crystal & space group & case & theory & remark & result & measured \\
\hline
wurtzite cadmium selenide & - & - & M05-2X & - & calculated band gap 3.84 eV & band gap = 1.74 eV (300 K) \\
InAl3AsSb3 & R3m & - & LDA & - & hole mass (harmonic mean over directions) 0.169 m_e; shear modulus (Hill average) 31.00 GPa; Young's modulus (Hill average) 78.75 GPa; elastic constant C11 103.9 GPa; elastic constant C12 36.27 GPa & - \\
silica & I4₁/amd & in the GeO₂ lattice & PBEsol & - & calculated band gap 3.59 eV & unstrained SiO2 (phase not stated): band gap = 9.0 eV (300 K) \\
WRuNi₂ & Cmmm & - & HSE06 & - & volume 12.3 Å³ per atom & - \\
NaZnAsO4 & I-4 & - & mBJ & - & electron effective mass 0.61 electron masses & - \\
Ra₂SeF₂ & I4/mmm & - & MS-PBEl & doubtful & hole mass (harmonic mean over directions) 0.939 m_e & - \\
NbAs2 & C2/m & +3% biaxial strain in the (100) plane, other dimensions held & PET-OMat-S (machine-learned potential) & - & lowest optical phonon at the zone centre (negative if imaginary) 112.6 cm⁻¹ & - \\
ScGaAl₂N₄ & Pmm2 & - & PBEsol & - & calculated band gap 2.60 eV & - \\